First-principles data

We ran DFT (PBEsol) on the (100) surface of CoTi2S4 in C2/m (5.5 Å film) and found that its work function is 3.36 eV.
When a Zr-for-Sc substitution (ZrSc) in Sc2PBi in #166 (1 in 14) is calculated with optB88-vdW, the density of states within about 0.4 eV of the Fermi level is 0.414 states/eV per atom.
When a P-for-S substitution (PS) (site 1 of 5) in Mg2Pb2SnS5 in #160 (1 in 15) is calculated with r2SCAN meta-GGA, the theoretical widest gap near the Fermi level is 0.528 eV and the theoretical gap between filled and empty levels is 0.000 eV.
When V substituting for Nb in a sheet of NbOBr2 (1 in 8) is calculated with PET-OMAD-S (machine-learned potential), the substitution energy is 0.79 eV.
We ran r2SCAN meta-GGA on Sn substituting for V in CaV2O6 in C2/m (1 in 6) and found that its net spin moment of the cell is 1 μB and its largest spin moment on one atom is 0.843 μB.
When Au6AgIn2Sb in Cm is calculated with DFT (PBEsol), the density of states within about 0.4 eV of the Fermi level is 0.314 states/eV per atom.
When a Ge-for-Al substitution (GeAl) (site 3 of 5) in Sr2MgAl7 in #115 (1 in 28) is calculated with r2SCAN+rVV10, the density of states within about 0.4 eV of the Fermi level is 0.242 states/eV per atom.
When RhPd2Cu9 in #123 is calculated with r2SCAN+D3(BJ)-ATM, the density of states within about 0.4 eV of the Fermi level is 0.545 states/eV per atom.
When a H-for-O substitution (HO) in IrO2 (iridium oxide) in #205 (1 in 16) is calculated with DFT (PBEsol), the substitution energy is 2.97 eV.
We ran MACE-MPA-0 (machine-learned potential) on the (100) surface of SrCo2PAs in I4mm (7.6 Å film) and found that its surface energy is 1.17 J/m².
When Y3Al2 in P4/mbm is calculated with BEEF-vdW, the density of states within about 0.4 eV of the Fermi level is 1.236 states/eV per atom.
When the (11-20) surface plane of MgLa2HfO6 in #148 (5.7 Å film) is calculated with HISS, the theoretical smallest direct gap is 5.654 eV.
We ran HSE06 hybrid DFT on the (11-20) surface of CdZn3Se2Te2 in P3m1 (6.3 Å film) and found that its electron affinity is 3.35 eV.
We ran HSE06 hybrid DFT on NiAl6 in #148 (remark: doubtful: it includes the strain energy of another functional's geometry) and found that its formation energy is -0.13 eV per atom.
When the (110) surface of In2GaAlS6 in C2/c (8.3 Å film) is calculated with DFT (PBEsol), the surface energy is 0.49 J/m².
When the (11-20) surface of PtAu3 in R-3m (4.3 Å film) is calculated with r2SCAN+SOC (remark: doubtful), the density of states within about 0.2 eV of the Fermi level is 0.626 states/eV per atom.